| Compound | Symmetry | System | Method | Result |
|---|---|---|---|---|
| NiB<sub>4</sub> | R-3m, no. 166 | +2% isotropic strain within the (0001) plane | MACE-MPA-0 (machine-learned potential) | strain energy 6.543 meV per atom; mean in-plane stress σ<sub>∥</sub> (positive = tensile) 7.073 GPa |
| Li<sub>6</sub>YLuAs<sub>4</sub> | C2/m, no. 12 | +3% isotropic strain within the (100) plane | PBEsol | strain energy 13.07 meV per atom; mean in-plane stress σ<sub>∥</sub> (positive = tensile) 3.965 GPa |
| Sc2S3 | C2/m | -2.25% uniaxial strain along [010] | PET-OMat-S (machine-learned potential) | strain energy 3.648 meV per atom; uniaxial stress (+ tensile, − compressive) -2.467 GPa |
| Ga<sub>2</sub>SeTe<sub>2</sub> | Cc, no. 9 | -1.5% equibiaxial strain in (010), other strain components zero | r²SCAN | strain energy 2.993 meV per atom; mean in-plane stress σ<sub>∥</sub> (positive = tensile) -1.097 GPa |